Calculated properties

Q: What does HSE06 give for a vacancy on Al's site in wurtzite AlN (P63mc) (charge -3) (remark: a lower structure may have been missed; this charge state may not be the stable one)?
A: The d(vac–N) for the 3 N atoms closest to the vacancy is 2.07 angstrom and the d(vac–N) for the 4th nearest N atom is 2.23 angstrom.